First-principles data

Formula  System  Method  Remark  Si-29 contact hyperfine constant [MHz]  b(²⁹Si) (A∥ = a + 2b) [MHz]
4H-CSi  defect pair of Al on the Si site and F on the C site (Al_Si–F_C), 4H polytype, charge +1, spin 1/2, on the hexagonal site of Si and the quasi-cubic site of C, about Cs symmetry, nucleus: Si with 4 C at 1.88 to 1.92 Å, 2.91 Å from the atom with the most spin, mean of 2 alike  PBEsol on HSE06 geometries  this charge is never the stable one; the isotropic part lacks core polarization  -19.5  -0.82